PBE0-D3(BJ) on r²SCAN+rVV10 geometries run on amorphous ZnSnO3, reaction Zn-O + HCl → Zn-Cl + H-O of one molecule with one Zn-O bond, at one 2.1 Å bond picked as typical, with the attacked Zn bonded to 6 O, and the leaving O to 3 Zn and 1 Sn at angles of 89°, 107° and 148° to the bond (remark: a learned potential made the glass) finished: calculated gap of the cell at Γ (before the molecule comes) = 3.13 eV